* monoclinic HfO₂, substitutional Zr impurity at the Hf site neighboring interstitial O, charge +1, spin 1/2, about C1 symmetry, nucleus: Hf with 8 O at 2.04 to 2.78 Å, 2.78 Å from the atom with the most spin: DD-PBE0 on HSE06 geometries (remark: this charge is never the stable one; the isotropic part lacks core polarization) isotropic ¹⁷⁷Hf hyperfine coupling a 4.90 MHz, axial ¹⁷⁷Hf hyperfine coupling b (A∥ = a + 2b) 1.85 MHz
* ordered Hf₀.₅Zr₀.₅O₂ in Pc, substitutional Y impurity at the Zr site, polar orthorhombic phase, Hf and Zr in alternate (001) planes, charge 0, spin 1/2, about C1 symmetry, nucleus: Hf with 7 O at 2.09 to 2.24 Å, 2.11 Å from the atom with the most spin: PBEsol on HSE06 geometries (remark: a lower, rearranged state exists; the isotropic part lacks core polarization) isotropic ¹⁷⁷Hf hyperfine coupling a -13.9 MHz, axial ¹⁷⁷Hf hyperfine coupling b (A∥ = a + 2b) -0.37 MHz